Simulation summary

Compound & Symmetry & Case & Theory & Result \\
\hline
ZrHfN & Pm & (001) biaxial strain, ε = -1.5% & PET-OMat-S (machine-learned potential) & elastic strain energy 3.706 meV per atom; mean in-plane normal stress in the tension-positive convention -2.332 GPa \\
Ag$_{2}$NaBr$_{2}$I & P3m1 & (11$\bar{2}$0) biaxial strain, ε = +1% & DFT (PBEsol) & elastic strain energy 0.555 meV per atom; mean in-plane normal stress in the tension-positive convention 0.384 GPa \\
Al$_{2}$ScYN$_{4}$ & P2/m & (001) biaxial strain, ε = -1% & DFT-LDA & elastic strain energy 3.620 meV per atom; mean in-plane normal stress in the tension-positive convention -5.515 GPa \\
Au$_{2}$LiKS$_{2}$ & Amm2 & (001) biaxial strain, ε = +1.6% & r2SCAN+D3(BJ)-ATM & elastic strain energy 1.420 meV per atom; mean in-plane normal stress in the tension-positive convention 0.568 GPa \\
cubic antiperovskite PbCa$_{3}$O & - & -1% [110] uniaxial strain & AM05 & elastic strain energy 0.788 meV per atom; applied uniaxial stress (σ > 0 for tension) -1.158 GPa \\
In$_{4}$As$_{3}$Sb & Cm & (001) biaxial strain, ε = +2% & DFT (PBEsol) & elastic strain energy 5.819 meV per atom; mean in-plane normal stress in the tension-positive convention 1.558 GPa \\
4H-SiC & - & biaxially strained by +1.5% in the (0001) plane, cell otherwise fixed & DFT (PBE) & elastic strain energy 8.349 meV per atom; mean in-plane normal stress in the tension-positive convention 8.289 GPa \\
RuCS & Pmn2$_{1}$ & (100) biaxial strain, ε = -1.2% & PET-MAD-S 1.6 (machine-learned potential) & elastic strain energy 6.002 meV per atom; mean in-plane normal stress in the tension-positive convention -7.023 GPa \\
TiHfO$_{4}$ & Pmn2$_{1}$ & [001], [010] shear strain component = +3.38% & DFT-LDA & elastic strain energy 0.781 meV per atom; τ 0.450 GPa \\
cubic TiBaO$_{3}$ & Pm$\bar{3}$m & (001) biaxial strain, ε = +0.75% & optB88-vdW & elastic strain energy 1.467 meV per atom; mean in-plane normal stress in the tension-positive convention 2.346 GPa \\
SnNiRuSi & Pmn2$_{1}$ & biaxially strained by +2.4% in the (100) plane, cell otherwise fixed & PET-MAD-S 1.6 (machine-learned potential) & elastic strain energy 15.87 meV per atom; mean in-plane normal stress in the tension-positive convention 6.372 GPa \\
ZnAl2Se4 & I-4 & -3% uniaxial strain along [001], other dimensions held & PET-OMat-S (machine-learned potential) & elastic strain energy 4.412 meV per atom; applied uniaxial stress (σ > 0 for tension) -1.913 GPa \\
NiPd$_{2}$PtSi$_{4}$ & Pm & +3% [010] uniaxial strain & PET-OMAD-S (machine-learned potential) & elastic strain energy 3.443 meV per atom; applied uniaxial stress (σ > 0 for tension) 2.701 GPa \\
Ge$_{3}$N$_{4}$ & I$\bar{4}$3d & -2.4% [110] uniaxial strain & MACE-MPA-0 (machine-learned potential) & elastic strain energy 5.014 meV per atom; applied uniaxial stress (σ > 0 for tension) -5.587 GPa \\
Bi$_{2}$ZnO$_{6}$ & P4$_{2}$/mnm & biaxially strained by +3% in the (001) plane, cell otherwise fixed & LAK & elastic strain energy 18.90 meV per atom; mean in-plane normal stress in the tension-positive convention 7.174 GPa \\
Bi$_{4}$ZnMgO$_{12}$ & Pm & biaxially strained by +1.6% in the (001) plane, cell otherwise fixed & PET-OMat-S+D3(BJ) (machine-learned potential) & elastic strain energy 4.919 meV per atom; mean in-plane normal stress in the tension-positive convention 3.417 GPa \\
TaNbW2Mo2 & Amm2 & +2% uniaxial strain along [010] & PET-OMAD-S (machine-learned potential) & elastic strain energy 4.084 meV per atom; applied uniaxial stress (σ > 0 for tension) 4.141 GPa \\
NiPdPt$_{2}$Co$_{2}$ & C2/m & (001) biaxial strain, ε = +0.5% & MACE-MPA-0 (machine-learned potential) & elastic strain energy 0.695 meV per atom; mean in-plane normal stress in the tension-positive convention 1.635 GPa \\
HfNb3N4 & Pmm2 & -1.5% biaxial strain in the (010) plane & PET-MAD-S 1.6 (machine-learned potential) & elastic strain energy 9.212 meV per atom; mean in-plane normal stress in the tension-positive convention -9.497 GPa \\
Al$_{3}$PAs$_{2}$ & I$\bar{4}$m2 & +3.6% [001] uniaxial strain & PET-OMat-S (machine-learned potential) & elastic strain energy 7.210 meV per atom; applied uniaxial stress (σ > 0 for tension) 2.963 GPa \\
GaInPSb & Pmm2 & biaxially strained by +2.4% in the (100) plane, cell otherwise fixed & vdW-DF-cx & elastic strain energy 12.80 meV per atom; mean in-plane normal stress in the tension-positive convention 2.935 GPa \\
BiSbTe$_{2}$ & P3m1 & +2.4% [1$\bar{1}$00] uniaxial strain & MACE-MPA-0+D3(BJ) (machine-learned potential) & elastic strain energy 2.078 meV per atom; applied uniaxial stress (σ > 0 for tension) 0.847 GPa \\
1T-SnSe$_{2}$ & P$\bar{3}$m1 & +1.5% [11$\bar{2}$0] uniaxial strain, lateral dimensions fixed & MACE-MPA-0+D3(BJ) (machine-learned potential) & elastic strain energy 1.606 meV per atom; applied uniaxial stress (σ > 0 for tension) 1.308 GPa \\
Al$_{5}$PAs$_{3}$Sb & Imm2 & (001) biaxial strain, ε = -1.2% & GFN1-xTB (tight binding) & elastic strain energy 1.684 meV per atom; mean in-plane normal stress in the tension-positive convention -1.028 GPa \\